hydroxyl-covered α-Al<sub>2</sub>O<sub>3</sub>(1-102) bearing 4.1 bridging and 4.1 terminal OH per nm², surface Al atom (bonded to 5 O, and to O of the adsorbate; 1.7 Å below the adsorbate-free surface's top heavy atom) beside intact adsorbed acetic acid, 0.82 nm⁻² coverage by PBEsol ΔSCF on r²SCAN+rVV10 geometries (remark: its calibration, in a metal, may not carry over; a bond of the surface opens) -> core-level Al 2p3/2 binding energy (from the vacuum level of the adsorbate-free surface, calibrated to one measured line) 78.65 eV
AlN(0001) surface with three F atoms per four surface Al atoms, surface Al atom (bonded to 3 N and F; 1.8 Å below the adsorbate-free surface's top heavy atom) beside intact adsorbed EtSH, 1.00 nm⁻² coverage by HSE06 ΔSCF on r²SCAN+rVV10 geometries (remark: its lab check passed, but had no case like this; the slab has an unscreened polarization field; the slab's own field lowers the top's lines by roughly 0.55 eV against the substrate's; its calibration, in a metal, may not carry over; a bond of the surface opens) -> core-level Al 2p3/2 binding energy (from the vacuum level of the adsorbate-free surface, calibrated to one measured line) 80.94 eV